Computed values

Q: What does B3LYP-D4/C-PCM give for the first intermediate in the NH$_3$-assisted hydrolysis of the Si-N bond of the silicon nitride cluster model Si(NH$_2$)(OH)$_2$-NH$_2$ in aqueous solution (3 further explicit waters, etchant at 1 mol/L, associative path; at this point: adduct)?
A: The interatomic distance r(Si-N) for the bond to the departing group is 2.080 angstrom.

Task: estimate the DFT-PBEsol result for a single Mn adatom on Rh(110) (remark: the same calculation in r2SCAN+rVV10 missed its lab check on barriers).
Answer: E$_d$ (hopping, easiest direction) 0.372 eV, second-lowest directional hopping barrier for surface diffusion 1.371 eV and barrier for replacement of a surface-layer atom by the adatom (exchange process) 0.776 eV

Task: estimate the rev-vdW-DF2 result for the reaction HCHO* → CH2* + O* on Ru(0001) precovered with 5.9 Cl per nm² (1.02 nm² cell) (remark: this method missed its lab check on clean surfaces' barriers; any barrier to entering the layer is left out).
Answer: E$_{TS}$ − E(gas-phase reactant) 0.11 eV

Q: What does DFT (r2SCAN) give for Zn2SnO4 (P4122) with In on 12.5% of the Zn sites (3.1×10²¹ cm⁻³) (periodic array of neutral dopants, site beside 4 O, at the undoped r2SCAN lattice, site symmetry 2, no spin-orbit coupling) (remark: not checked against measurements)?
A: The calculated host bandgap before doping is 2.006 eV.